First-principles data

When a tin-for-indium substitution in D022 Pd3In (site fraction 1/8) is calculated with LDA (remark: doubtful: it includes the strain energy of another functional's geometry), the substitution energy is -0.24 eV.

We ran mBEEF on a zinc-for-gallium substitution in AgGaSe2 [P-4m2] (site fraction 1/8) (remark: doubtful: it includes the strain energy of another functional's geometry) and found that its substitution energy is 0.42 eV.

We ran PET-OMat-S (machine-learned potential) on a zinc-for-palladium substitution (site 1 of 5) in NbPd14Ag [P4/mmm] (site fraction 1/28) and found that its substitution energy is -1.32 eV.

When Ga substituting for Sn in SrSnF6 [R-3] (1 in 4) is calculated with r²SCAN, the substitution energy is 3.49 eV.